DFT results

According to PBE0-D3(BJ)//ωB97X-D3(BJ), electron-impact ion-pair formation from gas-phase GeCl(OH) giving Ge(OH)⁺ and Cl⁻ (remark: not checked against measurements) has a thermochemical threshold energy at 0 K of 7.68 eV.